DFT results

According to HISS+SOC, Tl<sub>2</sub>Cu<sub>2</sub>HfSe<sub>4</sub>(010) (C2/m, monoclinic) (7.7 Å film) has an ionization potential of 5.93 eV.
According to r²SCAN, the (11-20) surface of FrKI2 (R-3m) (13.0 Å film) has an ionization potential of 5.37 eV.
According to PBEsol, a (010) slab of AcLaS<sub>4</sub> (about 8 Å thick (on the ordered crystal's own axes), with Lu for the outermost Ac) has an ionization potential of 4.68 eV.
At the optB88-vdW level, a free-standing 2D crystal of platinum(IV) selenide (R-3m, rhombohedral) (2 layers) shows an ionization potential of 5.44 eV.
According to HSE06, a (001) film of RbAgS3 (about 10 Å thick (on the ordered crystal's own axes)) has an ionization potential of 5.13 eV.
At the r2SCAN+rVV10 level, bismuth indate(001) (Pnma, orthorhombic) (5.6 Å film) shows an ionization potential of 5.69 eV.
At the r²SCAN level, a free-standing 2D crystal of WMo<sub>4</sub>S<sub>4</sub>Se<sub>6</sub> (remark: doubtful) shows an ionization potential of 5.87 eV.
According to r²SCAN, the (010) surface of K2PbSSe (P21/m) (10.8 Å film) has an ionization potential of 4.13 eV.
According to WC, a sheet of GaAlSe3 has an ionization potential of 6.11 eV.
According to HLE17, disodium acetylide(010) (Immm, orthorhombic) (13.5 Å film) has an ionization potential of 6.38 eV.
At the HSEsol level, BaAs<sub>2</sub>Te<sub>2</sub>Se<sub>6</sub>(110) (P-1, triclinic) (8.6 Å film) shows an ionization potential of 5.35 eV.
According to r2SCAN+D3(BJ)-ATM, a free-standing 2D crystal of SnTeS<sub>4</sub> (P2/m, monoclinic) (1 layer) has an ionization potential of 6.11 eV.
At the r2SCAN+rVV10 level, the (001) surface of LiO (Pnma) (12.3 Å film) shows an ionization potential of 4.15 eV.
According to HSE12s, the (100) surface of In3Al2N2P3 (Imm2) (7.5 Å film) has an ionization potential of 5.40 eV.
According to PBEsol+U, the (010) surface of MgCu2SiSe3Te (Cm) (16.3 Å film) has an ionization potential of 5.64 eV.
According to PBEsol, InGaPSb(11-20) (P3m1, trigonal) (6.3 Å film) has an ionization potential of 4.91 eV.
According to r²SCAN, the (010) surface of Ga2Al3P3Sb2 (Imm2) (10.1 Å film) has an ionization potential of 4.93 eV.
According to HISS, a free-standing 2D crystal of Nb<sub>2</sub>Sn<sub>3</sub>S<sub>6</sub>Se<sub>4</sub> (Cm, monoclinic) (2 layers) (remark: doubtful) has an ionization potential of 5.92 eV.
According to optB88-vdW, Sr<sub>2</sub>ZnPAs(100) (Cmc2<sub>1</sub>, orthorhombic) (6.3 Å film) has an ionization potential of 3.81 eV.
At the r²SCAN level, the (001) surface of Cu2ZrS3 (C2/m) (19.2 Å film) shows an ionization potential of 4.80 eV.
According to HSE06, a (11-20) slab of In<sub>3</sub>Te<sub>2</sub> (about 9 Å thick, with Sc for the outermost In) has an ionization potential of 4.27 eV.
At the HLE17 level, Cd<sub>2</sub>HgO<sub>3</sub>(010) (Imm2, orthorhombic) (5.4 Å film) shows an ionization potential of 6.84 eV.
According to LAK, barium tellurate(001) (P2<sub>1</sub>/c, monoclinic) (13.5 Å film) has an ionization potential of 5.61 eV.
According to HSE06, MgGaAs(001) (C2, monoclinic) (22.5 Å film) has an ionization potential of 3.58 eV.
At the r²SCAN level, a (10-10) slab of CsVMo<sub>2</sub>O<sub>8</sub> (about 15 Å thick, with W for the outermost Mo) shows an ionization potential of 4.53 eV.
According to PBEsol, Te substituting for S (next to 2 Hf and 1 Zr) in a sheet of HfZrS2Se2 (1 in 12) (remark: doubtful) has an ionization potential of 5.65 eV.
At the HSE06 level, cobalt phosphoselenide(001) (P2<sub>1</sub>3, cubic) (11.0 Å film) shows an ionization potential of 5.60 eV.
According to LDA, AgOF(010) (C2/m, monoclinic) (4.8 Å film) has an ionization potential of 6.04 eV.
At the r²SCAN level, pyrite-type platinic oxide(001) (9.8 Å film) shows an ionization potential of 6.69 eV.
According to TM, a sheet of ZrP2O6F2 has an ionization potential of 7.96 eV.
According to r²SCAN, the (010) surface of TlF3 (Pnma) (3.5 Å film) has an ionization potential of 10.11 eV.
At the r²SCAN level, cubic dicalcium stannide(110) (10.6 Å film) shows an ionization potential of 3.58 eV.